First-principles data

Crystal, System, Theory, Remark, Result
layered hexagonal (held flat) ZnS with Ca on 33.3% of the cation sites, "stress-free, one quasi-random Zn32Ca16S48 cell", HSE06 on r²SCAN+rVV10 geometries, this method missed its lab check, calculated band gap (counting any defect levels) 2.94 eV
Hf0.5Zr0.5O2 (polar orthorhombic Pca2₁) doped with Be on 3.12% of the cation sublattice and charge-balanced by vacancies on 1.56% of O sites, "clamped to the polar phase's (111) plane at +2% biaxial strain, in its own lowest orientation, one quasi-random Zr16Hf15BeO63 cell", HSE06 on r²SCAN+rVV10 geometries, not checked against measurements, calculated band gap (counting any defect levels) 5.45 eV
noncentrosymmetric orthorhombic Pca2₁ polymorph of Hf0.5Zr0.5O2, "clamped to the polar phase's (101) plane at +2% biaxial strain, in its own lowest orientation, one quasi-random Hf16Zr16O64 cell", r²SCAN+rVV10, not checked against measurements, calculated band gap 4.48 eV
Hf0.5Zr0.5O2 (polar orthorhombic Pca2₁) doped with Na on 6.25% of the cation sublattice and charge-balanced by vacancies on 4.69% of O sites, "stress-free, one quasi-random Hf15Zr15Na2O61 cell", HSE06 on r²SCAN+rVV10 geometries, not checked against measurements, calculated band gap (counting any defect levels) 5.29 eV
monoclinic (P21/c) Hf0.5Zr0.5O2 with C on 1.56% of the anion sites and compensating vacancies on 1.56% of the O sites, "stress-free, one quasi-random Hf16Zr16CO62 cell", DFT (PBEsol), not checked against measurements, calculated band gap (counting any defect levels) 2.54 eV
HfO2 (polar orthorhombic Pca2₁) doped with Nd on 6.25% of the cation sublattice and charge-balanced by vacancies on 1.56% of O sites, "(001) film at 0% biaxial strain, one quasi-random Hf30Nd2O63 cell", HSE06 on r²SCAN+rVV10 geometries, not checked against measurements; 4f levels left out, calculated band gap (counting any defect levels) 4.94 eV
Sn-alloyed RP Sr4Ti3O10 (2 Ti → Sn per 2 f.u.), "lowest arrangement found, stress-free, space group P21/c", DFT (PBEsol), not checked against measurements; the Ruddlesden-Popper cell can't hold tilts that may lower it; functionals give different space groups, calculated band gap 2.03 eV